DFT results

Crystal	Symmetry	Case	Method	Remark	Result
Cu2InGaO4	P-3m1	-	PBE	-	theoretical smallest direct gap 0.845 eV
TiMo2SnSe8	C2/m	-1% uniaxial strain along [001]	PET-MAD-S 1.6 (machine-learned potential)	-	volume 23 Å³ per atom
PbCdSSe	P3m1	-	PET-OMat-S (machine-learned potential)	-	energy of formation -0.5 eV per atom
GaAlAs2	Cm	under uniaxial strain of +1.5% in the [100] direction, other dimensions fixed	PBEsol	-	mean distance to the nearest neighbour 2.469 Å; shortest distance from Ga to its first shell of neighbours 2.473 Å; longest distance from Ga to its first shell of neighbours 2.491 Å
KNaNiF4	Fmm2	-	PBE	doubtful	mean electron mass 8.57 electron masses
CoSb2S4	-	two-dimensional (2D) nanosheet	PBE	-	net moment 0.1 μB per atom
TiSi2O6	C2	(100) in-plane biaxial strain of +0.5%	rigid-ion Morse (force field)	-	volume 14 Å³ per atom
Ruddlesden-Popper Sr2HfO4	I4/mmm	-	PBEsol	-	density 6.612 g/cm³; mean distance to the nearest neighbour 2.149 Å; lattice constant a 4.070 Å; lattice constant c 12.67 Å; mean distance from the Hf site to its 6 nearest neighbours 2.051 Å